Computed values

When Ca2SeS in #123 is calculated with r2SCAN, the mean Bader effective charge Q_B of Ca is 1.51 e, the mean Bader effective charge Q_B of Se is -1.49 e and the mean Bader effective charge Q_B of S is -1.54 e.
When NaAc2InS5 in #36 is calculated with r2SCAN, the mean Bader effective charge Q_B of Na is 0.85 e, the mean Bader effective charge Q_B of In is 1.33 e, the mean Bader effective charge Q_B of Ac is 2.10 e and the mean Bader effective charge Q_B of S is -1.27 e.
We ran r2SCAN on Ac3TaO7 in #63 and found that its mean Bader effective charge Q_B of Ac is 2.27 e, its mean Bader effective charge Q_B of Ta is 3.00 e and its mean Bader effective charge Q_B of O is -1.40 e.
When K2TbYSe4 in #10 is calculated with r²SCAN+rVV10, the mean Bader effective charge Q_B of K is 0.80 e, the mean Bader effective charge Q_B of Tb is 1.89 e, the mean Bader effective charge Q_B of Y is 1.98 e and the mean Bader effective charge Q_B of Se is -1.37 e.
When BaLa2CoO5 in #71 is calculated with r²SCAN+U, the mean Bader effective charge Q_B of Ba is 1.57 e, the mean Bader effective charge Q_B of La is 2.05 e, the mean Bader effective charge Q_B of Co is 1.31 e and the mean Bader effective charge Q_B of O is -1.39 e.
We ran r2SCAN on YCuZnAl in #216 and found that its mean Bader effective charge Q_B of Y is 1.50 e, its mean Bader effective charge Q_B of Cu is -1.00 e, its mean Bader effective charge Q_B of Zn is -0.87 e and its mean Bader effective charge Q_B of Al is 0.37 e.
When Mn2FeNi in P4mm is calculated with r2SCAN, the mean Bader effective charge Q_B of Mn is 0.22 e, the mean Bader effective charge Q_B of Fe is 0.08 e and the mean Bader effective charge Q_B of Ni is -0.52 e.
We ran r2SCAN on Ba2NiRhGa6 in #166 and found that its mean Bader effective charge Q_B of Ba is 1.18 e, its mean Bader effective charge Q_B of Ni is -0.59 e, its mean Bader effective charge Q_B of Rh is -1.03 e and its mean Bader effective charge Q_B of Ga is -0.12 e.
When Th5PSe4 in I4/mmm is calculated with r²SCAN+rVV10, the mean Bader effective charge Q_B of Th is 1.71 e, the mean Bader effective charge Q_B of P is -2.00 e and the mean Bader effective charge Q_B of Se is -1.64 e.
When Sc6Co5Ru in #71 is calculated with r2SCAN, the mean Bader effective charge Q_B of Sc is 1.43 e, the mean Bader effective charge Q_B of Co is -1.34 e and the mean Bader effective charge Q_B of Ru is -1.87 e.
We ran r²SCAN+rVV10 on RbLiLa2Te4 in #63 and found that its mean Bader effective charge Q_B of Rb is 0.80 e, its mean Bader effective charge Q_B of Li is 0.87 e, its mean Bader effective charge Q_B of La is 1.75 e and its mean Bader effective charge Q_B of Te is -1.29 e.
We ran r2SCAN on HfIr4Zn2Sn in P4/mmm and found that its mean Bader effective charge Q_B of Hf is 1.87 e, its mean Bader effective charge Q_B of Ir is -1.00 e, its mean Bader effective charge Q_B of Zn is 0.56 e and its mean Bader effective charge Q_B of Sn is 0.99 e.
When Ta2Ru3Ga in Cmmm is calculated with r2SCAN, the mean Bader effective charge Q_B of Ta is 1.31 e, the mean Bader effective charge Q_B of Ru is -1.00 e and the mean Bader effective charge Q_B of Ga is 0.36 e.
When LiLa2ThS5 in #36 is calculated with r2SCAN, the mean Bader effective charge Q_B of Li is 0.88 e, the mean Bader effective charge Q_B of La is 1.86 e, the mean Bader effective charge Q_B of Th is 2.17 e and the mean Bader effective charge Q_B of S is -1.35 e.
When SrGaNpO6 in #163 is calculated with r2SCAN, the mean Bader effective charge Q_B of Sr is 1.71 e, the mean Bader effective charge Q_B of Ga is 2.02 e, the mean Bader effective charge Q_B of Np is 2.92 e and the mean Bader effective charge Q_B of O is -1.11 e.
We ran r2SCAN on Y5NiS4 in #12 and found that its mean Bader effective charge Q_B of Y is 1.72 e, its mean Bader effective charge Q_B of Ni is -2.16 e and its mean Bader effective charge Q_B of S is -1.62 e.
When CrRu3Si2 in #123 is calculated with r2SCAN, the mean Bader effective charge Q_B of Cr is 0.84 e, the mean Bader effective charge Q_B of Ru is -0.83 e and the mean Bader effective charge Q_B of Si is 0.83 e.
When C4H14Br4N2Sn in #14 is calculated with r²SCAN+rVV10, the mean Bader effective charge Q_B of N is -1.16 e, the mean Bader effective charge Q_B of H is 0.11 e, the mean Bader effective charge Q_B of Sn is 1.92 e, the mean Bader effective charge Q_B of C is 0.27 e and the mean Bader effective charge Q_B of Br is -0.56 e.
We ran r2SCAN on SrYPd4In2 in #187 and found that its mean Bader effective charge Q_B of Sr is 1.38 e, its mean Bader effective charge Q_B of Y is 1.77 e, its mean Bader effective charge Q_B of Pd is -0.93 e and its mean Bader effective charge Q_B of In is 0.28 e.
We ran r2SCAN on KYb3F10 in #225 and found that its mean Bader effective charge Q_B of K is 0.92 e, its mean Bader effective charge Q_B of Yb is 2.36 e and its mean Bader effective charge Q_B of F is -0.80 e.
When Yb2(SeO4)3 in #14 is calculated with r2SCAN, the mean Bader effective charge Q_B of Yb is 2.31 e, the mean Bader effective charge Q_B of Se is 3.09 e and the mean Bader effective charge Q_B of O is -1.16 e.
When YRh3P in #107 is calculated with r2SCAN, the mean Bader effective charge Q_B of Y is 1.82 e, the mean Bader effective charge Q_B of Rh is -0.56 e and the mean Bader effective charge Q_B of P is -0.15 e.
We ran r²SCAN+rVV10 on Cs5BrF4 in #12 and found that its mean Bader effective charge Q_B of Cs is 0.87 e, its mean Bader effective charge Q_B of Br is -0.81 e and its mean Bader effective charge Q_B of F is -0.89 e.
When CoVSe4 in #8 is calculated with r²SCAN+rVV10, the mean Bader effective charge Q_B of Co is 0.49 e, the mean Bader effective charge Q_B of V is 1.40 e and the mean Bader effective charge Q_B of Se is -0.47 e.
We ran r2SCAN on Am2O2I in #12 and found that its mean Bader effective charge Q_B of Am is 1.73 e, its mean Bader effective charge Q_B of O is -1.35 e and its mean Bader effective charge Q_B of I is -0.77 e.
We ran r2SCAN on CrIrGa2 in Fm-3m and found that its mean Bader effective charge Q_B of Cr is 0.76 e, its mean Bader effective charge Q_B of Ir is -1.50 e and its mean Bader effective charge Q_B of Ga is 0.37 e.
When C10H5IO3 in P-1 is calculated with r²SCAN+rVV10, the mean Bader effective charge Q_B of C is 0.28 e, the mean Bader effective charge Q_B of H is 0.12 e, the mean Bader effective charge Q_B of O is -1.19 e and the mean Bader effective charge Q_B of I is 0.20 e.
When Ca2H3B5O11 in C2 is calculated with r2SCAN, the mean Bader effective charge Q_B of Ca is 1.68 e, the mean Bader effective charge Q_B of H is 0.60 e, the mean Bader effective charge Q_B of B is 2.43 e and the mean Bader effective charge Q_B of O is -1.57 e.
We ran r2SCAN on KAgNpS3 in #63 and found that its mean Bader effective charge Q_B of K is 0.85 e, its mean Bader effective charge Q_B of Ag is 0.28 e, its mean Bader effective charge Q_B of Np is 2.02 e and its mean Bader effective charge Q_B of S is -1.05 e.
We ran r²SCAN+rVV10 on CuGeTe4 in C2/m and found that its mean Bader effective charge Q_B of Cu is 0.22 e, its mean Bader effective charge Q_B of Ge is 0.32 e and its mean Bader effective charge Q_B of Te is -0.13 e.
When La3Pd2Cu9 in #71 is calculated with r2SCAN, the mean Bader effective charge Q_B of La is 1.47 e, the mean Bader effective charge Q_B of Pd is -0.69 e and the mean Bader effective charge Q_B of Cu is -0.34 e.
We ran r2SCAN on Hf2Mn4Al3C3 in #15 and found that its mean Bader effective charge Q_B of Hf is 1.71 e, its mean Bader effective charge Q_B of Mn is 0.32 e, its mean Bader effective charge Q_B of Al is 0.04 e and its mean Bader effective charge Q_B of C is -1.61 e.